Computed values

Compound  Space group  System  Functional  Remark  Result
Al  Fm-3m  Ge on Al's site  RPBE  the same calculation in PBEsol missed its lab check  relaxation volume 2.6 Å3; rate of change of formation energy with (111) in-plane biaxial tensile strain -13 meV/%; ∂E_form/∂ε for [100] uniaxial loading with free lateral relaxation, tensile strain positive -4 meV/%
a free-standing (110) film of 6 cation layers cut from tetragonal (P42/nmc) ZrO2  -  indexed on a 3.6 × 3.6 × 5.2 Å cell, bare  LDA on r2SCAN+rVV10 geometries  not checked against measurements  energy of the parent bulk crystal relative to the bulk monoclinic (P21/c) phase 54.7 meV per cation
monoclinic HfO2, space group P21/c, with Ti substituted on 6.25% of the cation sublattice  -  εxx = εyy = -1% referred to the polar phase's (111) plane, this phase's own lowest-energy orientation, one SQS realization, Hf30Ti2O64  r2SCAN+rVV10  the monoclinic phase is strongly distorted  average Bader charge per Ti atom 2.36 e; average Bader charge per Hf atom 2.73 e; average Bader charge per O atom -1.35 e
acetic acid adsorbed on α-quartz SiO2(0001) with 9.7 geminal silanols per nm²  -  non-dissociative adsorption, θ = 0.70 nm⁻²  r2SCAN+rVV10  -  surface deformation energy 0.64 eV; adsorbate strain energy (distortion/interaction analysis) 0.11 eV; interaction energy between the deformed adsorbate and the deformed surface -1.48 eV; dispersion component of the adsorption energy from the nonlocal correlation functional -0.19 eV
Mo(110) with adsorbed MoOI3  -  -  rev-vdW-DF2  some starts fell apart, so it may be short-lived  d_min(Mo_ads-Mo_surf) 2.42 Å; shortest I-Mo distance (adsorbate I, surface Mo) 2.83 Å; shortest O-Mo distance (adsorbate O, surface Mo) 2.06 Å; maximum Mo–I bond distance in the adsorbate 3.15 Å; d_Mo–O of the adsorbed species 2.25 Å
addition channel of the gas-phase MoOCl4 + H2O reaction leading to Mo(OH)2Cl4  -  -  CCSD(T)//ωB97X-D3(BJ)  not checked against measurements; its basis overbinds saddles with such heavy atoms, so the barrier is probably too low  enthalpy of activation at 298 K (singlet pathway, from separated reactants) 127.6 kJ mol⁻¹
HfO2 + 18.8 at.% Dy (cation basis), orthorhombic Pbca, antipolar, with 4.69% of O sites empty to balance the dopant charge  -  no applied stress, one SQS realization with cell contents Hf26Dy6O61  r2SCAN+rVV10  a more distorted form of the stress-free antipolar phase is lower  V/N_cation 34.10 Å3
diamond-cubic Ge  Fd-3m  interstitial Pt, in the lowest form on its migration path  PBEsol  the same calculation in r2SCAN missed its lab check  relaxation volume ΔV_rel of the 0 charge state 17.5 Å3